GGA-PBEsol gives the band of the antisymmetric Mo-F stretch of F bonded to Mo (mixed with the Mo-O stretch of OH bonded to Mo; bend of OH bonded to two Al; the higher in wavenumber of 2 such; one mode per cell) at the reacting site after the step O-MoF5* + H2O → O-MoF4(OH)* + HF (earlier: MoF6 binds at O-H and loses F as HF) on hydroxylated α-Al2O3(0001) surface with 15.3 bridging OH groups per nm² (computational cell 1.4 nm² in area) (remark: the product may have lower forms) an average bond length for the stretching mode of 1.874 Å.

GGA-PBEsol gives the band of the Si-O stretch of OH bonded to Hf and Si (mixed with the bend of OH bonded to Si; one mode per cell) at the reacting site after the step O-H* + HfCl4 → O-HfCl3* + HCl on amorphous SiO2 with a surface OH density of 4.1 nm⁻² (computational cell 1.5 nm² in area) (remark: one small patch, and a learned potential made the glass; the product may have lower forms) an average bond length for the stretching mode of 1.688 Å.

rev-vdW-DF2 gives the band of the Si-O stretch of OH bonded to Si (one mode per cell) at the reacting site before the step O-H* + MoO2Cl2 → O-MoO2Cl* + HCl on Si(100)-2×1 saturated with one OH and one H per dimer (OH groups aligned on one side of the row) (computational cell 1.2 nm² in area) an average bond length for the stretching mode of 1.685 Å.

GGA-PBEsol predicts that the band of the antisymmetric N-H stretch of hydrogen-bonded NH2 bonded to Si (one mode per cell) at the reacting site after the step N-H* + Hf(NEtMe)4 → N-Hf(NEtMe)3* + HNEtMe on β-Si3N4(0001) covered with NH2 (6.0 nm⁻²) and NH (6.0 nm⁻²) (computational cell 1.5 nm² in area) (remark: the product may have lower forms) has an average bond length for the stretching mode of 1.023 Å.